hybrid DFT (HSE06) gives SnGeBi4Te8 in P2/m a computed Eg (direct) of 0.943 eV and a directionally averaged hole effective mass (harmonic mean) of 0.322 m_0.
DFT (PBEsol) predicts that a neutral La interstitial in LaCr4Se8 in R-3m (26-atom cell) has a density of states within about 0.4 eV of the Fermi energy of 0.208 states/eV per atom, a spin polarisation of the electronic states near the Fermi level of -15.46 %, a net spin magnetic moment per cell of 23.02 μ_B and a largest on-site spin moment of 2.853 μ_B.
DFT (r2SCAN) gives the V2MoMn(1 1 0) surface in F-43m (6.2 Å film) a WF of 4.8 eV.
HSE12 predicts that the CsVSSe2(1 0 0) surface in P-1 (10.9 Å film) has a net magnetization of 0.2 μB/atom.
DFT (LDA) gives the Se_P defect (3-fold site) in VNiP in P-62m (1 in 9) a density of states within about 0.4 eV of the Fermi energy of 0.964 states/eV per atom.
hybrid DFT (HSE06) gives the Au_Ag defect in BaCaAg2As2 in P-3m1 (1 in 8) (remark: doubtful: it includes the strain energy of another functional's geometry) a substitutional energy of -0.3 eV.
DFT (r2SCAN) gives the Al_Sn defect (site 1 of 3) in ordered Sn0.375Si0.625 in Pm (1 in 12) (remark: doubtful: it includes the strain energy of another functional's geometry) a substitutional energy of 0.2 eV.
hybrid DFT (HSE06) gives a neutral Cu vacancy (site 2 of 5) in SrZrCu10 in Pmmm (24-atom cell) a density of states within about 0.4 eV of the Fermi energy of 0.409 states/eV per atom.
DFT (r2SCAN) gives Cs2PSe5 in P-1 a computed largest spacing between adjacent energy levels near the Fermi level of 1.821 eV and a computed gap between the highest occupied and lowest unoccupied levels of 1.821 eV.
DFT (PBEsol) gives the CoNiCu2(11-20) surface in P3m1 (6.2 Å film) a net magnetization of 0.6 μB/atom.
optB88-vdW predicts that Mg3HfTi2N6 in C2/m (remark: doubtful: it includes the strain energy of another functional's geometry) has a heat of formation of -1.8 eV atom⁻¹.
DFT (r2SCAN) gives Zn replacing B (site 1 of 2) in ordered In0.5Al1.5BAs3 in No. 1 (1 in 8) (remark: doubtful) a substitutional energy of -1.9 eV.
DFT (PBEsol) gives Sn substituting for Al (8-fold site) in Sc3Co2Al4 in P-6 (1 in 12) a density of states within about 0.4 eV of the Fermi energy of 0.562 states/eV per atom, a net spin magnetic moment per cell of 0.000 μ_B and a largest on-site spin moment of 0.000 μ_B.
hybrid DFT (HSE06) predicts that lanthanum ferrite in Imma has a largest on-site spin moment of 4.188 μ_B. In experiments on LaFeO3 (Pnma), the ordered moment is 4.6 μB (for Fe).
DFT (LDA) gives the Hf4NO(1 1 0) surface in P21/c (9.3 Å film) (remark: doubtful: it includes the strain energy of another functional's geometry) an E_surf of 2.6 J/m^2.
BEEF-vdW gives the europium oxyfluoride(0001) surface in R-3m (12.8 Å film) a density of states within about 0.2 eV of the Fermi energy of 1.519 states/eV per atom, a spin polarisation of the electronic states near the Fermi level of 100 % and a largest on-site spin moment of 6.088 μ_B.
vdW-DF2 predicts that the Mg_Sc defect in ScRh3C in Pm-3m (1 in 8) (remark: doubtful: it includes the strain energy of another functional's geometry) has a substitutional energy of 0.9 eV.
hybrid DFT (HSE06) predicts that the Cr_Sb^0 defect in CrPt6Sb in P4/mmm (32-atom cell, from the pure elements) (remark: doubtful: it includes the strain energy of another functional's geometry) has an E_f of -0.1 eV.
SG4 predicts that the Ni_Zn defect in Ag5ZnSb in P4/mmm (1 in 4) has a density of states within about 0.4 eV of the Fermi energy of 0.418 states/eV per atom.
r2SCAN+D3(BJ) gives the Cl_S defect (site 1 of 3) in PdNb2S6 in C2/m (5.56% Cl) an a-axis lattice constant of 11.86 angstrom, a b lattice parameter of 3.288 angstrom, a c lattice constant of 9.908 angstrom, an average bond length at the dopant site (3 nearest neighbors) of 2.546 angstrom and a volumetric strain based on volume per atom of 0.608 %.
hybrid DFT (HSE06) predicts that Ta2Ti3WMo10 in Pmmm (remark: doubtful: it includes the strain energy of another functional's geometry) has a ΔE_mix vs. P42/mmc TaW2Mo5 and P42/mmc TaTi2Mo5 of -29.11 meV per atom.
optB88-vdW predicts that As substituting for Se in MgSe in P42/mnm (1 in 16) has a net spin magnetic moment per cell of 0.997 μ_B and a largest on-site spin moment of 0.313 μ_B.
DFT (r2SCAN) gives the Vac_O^0 defect (4-fold site) in Sr3Sc2Cu2O5Se2 in I4/mmm (28-atom cell) an average nearest-neighbor outward relaxation at the defect site of 0.060 angstrom and a maximum host-atom displacement of 0.262 angstrom.
DFT (PBEsol) predicts that a neutral Al vacancy (next to 2 Al, 4 As and 2 Sb) in Al2AsSb in Cm (32-atom cell) has an average nearest-neighbor outward relaxation at the defect site of -0.086 angstrom and a maximum host-atom displacement of 0.542 angstrom.